First-principles data

Q: What does rMS-RPBEl give for a (100) film of SrO2 (about 10 Å thick)?
A: The conduction band minimum below the vacuum level is 1.0 eV.

Task: estimate the HISS result for the (001) surface of Ru4Ni in Immm (6.5 Å film).
Answer: near-Fermi-level density of states (DOS, window half-width ≈ 0.2 eV) 0.566 states/eV per atom

Task: estimate the HSE result for orthorhombic Ge1 Pb1 Si4 Sn6 in No. 21 (remark: doubtful).
Answer: calculated bandgap energy 0.3 eV

Q: What does HSE give for hexagonal N2 Nb1 V1 in No. 187?
A: The near-Fermi-level density of states (DOS, window half-width ≈ 0.4 eV) is 0.197 states/eV per atom.